Computed values

The (110) surface of ZrAu2Ga in Fm-3m (7.0 Å film) was studied in PBEsol+SOC, where its surface energy equals 1.32 J/m².